First-principles data

With r2SCAN, we obtain for ClGaTe (Pbca, No. 61) an electron effective mass of 0.65 m_e.
Calculations on MgZn4O5 (I4/m) with r2SCAN, without spin-orbit coupling, over all directions yield an electron effective mass of 0.26 m_e.
Calculations on lead selenide (I4<sub>1</sub>/amd, No. 141) (carriers: electrons) with HSE06 with spin-orbit coupling where it matters, over all directions yield an electron effective mass of 0.23 m_e. As measured, PbSe (NaCl type, Fm-3m) has an electron mass of 0.3 m_e (300 K, density-of-states).
Calculations on Al<sub>5</sub>C<sub>4</sub>OSc (R3m, No. 160) with HSE06 with spin-orbit coupling where it matters, over all directions yield an electron effective mass of 0.41 m_e.
With r2SCAN+rVV10, without spin-orbit coupling, we obtain for TlSn2Br5 (I4/mcm) an electron effective mass of 0.46 m_e.
With HSE06 with spin-orbit coupling where it matters, we obtain for AsInLiPZn (P3m1, No. 156) an electron effective mass of 0.13 m_e.
Calculations on Ca<sub>9</sub>N<sub>18</sub>Sn<sub>4</sub>Zr<sub>5</sub> (C2/m, No. 12) (carriers: electrons) with HSE06 with spin-orbit coupling where it matters, over all directions yield an electron effective mass of 0.43 m_e.
Calculations on InNO<sub>4</sub> (R-3, No. 148) (carriers: electrons) with HSE06 with spin-orbit coupling where it matters yield an electron effective mass of 0.71 m_e.